the reaction Ta((CH3)3CN)(N(CH3)2)N* + H* → Ta((CH3)3CN)N* + HN(CH3)2* on N-terminated ε-TaN(10-11) was studied in harmonic transition-state theory on rev-vdW-DF2 (remark: this method missed its lab check on barriers; the saddle is only one stage's, and another may be higher; DFT didn't follow the whole path), where its log10 of the forward reaction rate per site in s⁻¹ at unit coverages and 200 °C equals -12.7, its log10 of the forward reaction rate per site in s⁻¹ at unit coverages and 300 °C equals -8.0, its log10 of the forward reaction rate per site in s⁻¹ at unit coverages and 400 °C equals -4.7 and its log10(k_rev/s⁻¹) at 300 °C, per site at unit coverages equals 1.7.
the reaction Rh(acac)(cod)* → Rh(cyclo[CCH2CH2CHCHCH2CH2CH])(acac)* + H* on Rh(211) precovered with 11.2 H per nm² (1.78 nm² cell, acac: acetylacetonate, cod: 1,5-cyclooctadiene) was studied in harmonic transition-state theory on r2SCAN+rVV10//rev-vdW-DF2 (remark: the same calculation in rev-vdW-DF2 missed its lab check on clean surfaces' barriers; the slab's lower magnetic state isn't used; may be too fast, as any rise to the separated fragments isn't counted), where its log10 of the forward rate coefficient in s⁻¹ at 200 °C equals 10.7, its log10 of the forward rate coefficient in s⁻¹ at 300 °C equals 11.2, its log10 of the forward rate coefficient in s⁻¹ at 400 °C equals 11.5 and its log10 of the reactive sticking probability at 300 °C, assuming no blocking by the layer equals 0.0.
CH3N(CH2)CH2CH2N_ads → CH2N(CH2)CH2CH2N_ads + H_ads on aluminum-terminated Ni2Al3(10-11) was studied in harmonic transition-state theory on r2SCAN+rVV10//rev-vdW-DF2 (remark: the same calculation in rev-vdW-DF2 missed its lab check on barriers), where its log10 of the forward rate coefficient in s⁻¹ at 200 °C equals -3.6, its log10 of the forward rate coefficient in s⁻¹ at 300 °C equals -0.8, its log10 of the forward rate coefficient in s⁻¹ at 400 °C equals 1.3 and its log10(k_rev/s⁻¹) at 300 °C, per site at unit coverages equals -3.4.
the reaction Ru(C2H5)Cp(CO)2* → RuCp(CO)2* + C2H5* on Ru(0001) precovered with 5.0 C2H5 per nm² (1.59 nm² cell) was studied in harmonic transition-state theory on rev-vdW-DF2 (remark: this method missed its lab check on clean surfaces' barriers; the layer rearranges into a higher form than its reference, and a lower one may exist; the search may have missed a lower arrangement of the layer; may be too fast, as any rise to the separated fragments isn't counted), where its log10 of the forward rate coefficient in s⁻¹ at 200 °C equals 6.2, its log10 of the forward rate coefficient in s⁻¹ at 300 °C equals 7.6 and its log10 of the forward rate coefficient in s⁻¹ at 400 °C equals 8.6.
Within harmonic transition-state theory on rev-vdW-DF2, SiCl* + H* → HCl* + Si* on an Co/Si-terminated CoSi2(110) slab (remark: this method missed its lab check on barriers) is found to have a log10 of the forward reaction rate per site in s⁻¹ at unit coverages and 200 °C of -5.7, a log10 of the forward reaction rate per site in s⁻¹ at unit coverages and 300 °C of -2.3, a log10 of the forward reaction rate per site in s⁻¹ at unit coverages and 400 °C of 0.1 and a log10(k_rev/s⁻¹) at 300 °C, per site at unit coverages of 9.8.
the reaction Ir(acac)3* → Ir(CH3C(O)CC(CH3)O)(acac)2* + H* on Ir(211) precovered with 5.5 NH per nm² (1.82 nm² cell, acac: acetylacetonate) was studied in harmonic transition-state theory on rev-vdW-DF2 (remark: this method missed its lab check on clean surfaces' barriers; the layer rearranges into a higher form than its reference, and a lower one may exist; the search may have missed a lower arrangement of the layer; may be too fast, as any rise to the separated fragments isn't counted), where its log10 of the forward rate coefficient in s⁻¹ at 200 °C equals 5.4, its log10 of the forward rate coefficient in s⁻¹ at 300 °C equals 6.7 and its log10 of the forward rate coefficient in s⁻¹ at 400 °C equals 7.7.
the reaction Mo(N(CH3)2)4* → Mo(N(CH3)2)3* + N(CH3)2* on Mo(110) precovered with 5.7 CH3 per nm² (1.75 nm² cell) was studied in harmonic transition-state theory on optB88-vdW//rev-vdW-DF2 (remark: the same calculation in rev-vdW-DF2 missed its lab check on clean surfaces' barriers; may be too fast, as any rise to the separated fragments isn't counted), where its log10 of the forward rate coefficient in s⁻¹ at 200 °C equals 7.0, its log10 of the forward rate coefficient in s⁻¹ at 300 °C equals 7.9 and its log10 of the forward rate coefficient in s⁻¹ at 400 °C equals 8.6.
Within harmonic transition-state theory on optB88-vdW//rev-vdW-DF2, the reaction Si3H8* → SiH3SiH2* + SiH3* on Si-terminated IrSi(011) (axes b < a < c) precovered with 2.5 CH2CHCH2 per nm² (1.57 nm² cell) (remark: the same calculation in rev-vdW-DF2 missed its lab check on clean surfaces' barriers; it may split as it lands; the layer rearranges into a higher form than its reference, and a lower one may exist; the path may rise further; only an estimate, as no saddle converged; further bonds break past the saddle) is found to have a log10 of the forward rate coefficient in s⁻¹ at 200 °C of 0.9, a log10 of the forward rate coefficient in s⁻¹ at 300 °C of 2.8 and a log10 of the forward rate coefficient in s⁻¹ at 400 °C of 4.1.